First-principles data

Formula  Space group  System  Functional  Result
SnInAu  P6_3mc  zinc dopant on a gold site (Zn_Au), 1 out of 8  r2SCAN+SOC  density of states within about 0.4 eV of the Fermi level 0.387 states/eV per atom
Ag3Sr7  P6_3mc  -  DFT (LDA)  density of states within about 0.4 eV of the Fermi level 0.877 states/eV per atom
TaNbRu4Rh2  P4/mmm  W substituting for Nb, 1 in 4  optB88-vdW  density of states within about 0.4 eV of the Fermi level 0.934 states/eV per atom
IrLaCaSr2  P4/mmm  -  MS0  density of states within about 0.4 eV of the Fermi level 0.744 states/eV per atom
Pt4Ir  I4/m  -  DFT-PBEsol  density of states within about 0.4 eV of the Fermi level 1.401 states/eV per atom
AlRh4La2Ge3  P-4m2  neutral rhodium monovacancy (V_Rh) (site 3 of 3), 30 atoms per supercell  r2SCAN+D3(BJ)-ATM+SOC  density of states within about 0.4 eV of the Fermi level 0.571 states/eV per atom
Cu5Ni2Co3  P3m1  palladium dopant on a copper site (Pd_Cu) (site 2 of 5), Pd doping level: 20%  DFT-PBEsol  density of states within about 0.4 eV of the Fermi level 0.791 states/eV per atom; spin polarisation near the Fermi level -52.06 %; net spin moment of the cell 6.276 μB; largest spin moment on one atom 1.769 μB
1T-SiTe2  -  -  BEEF-vdW  density of states within about 0.4 eV of the Fermi level 0.476 states/eV per atom
AlGa3Ni3Pd  R3  neutral aluminum monovacancy (V_Al), 32 atoms per supercell  DFT-PBEsol  density of states within about 0.4 eV of the Fermi level 0.472 states/eV per atom
CaY8  I4/mmm  -  r2SCAN+D3(BJ)  density of states within about 0.4 eV of the Fermi level 1.615 states/eV per atom
Pd3NiGe4  Pm  neutral Pd vacancy (site 3 of 3), 32-atom cell  DFT-PBEsol  density of states within about 0.4 eV of the Fermi level 0.311 states/eV per atom
CuZr2Si4  Cmcm  -  AM05  density of states within about 0.4 eV of the Fermi level 0.280 states/eV per atom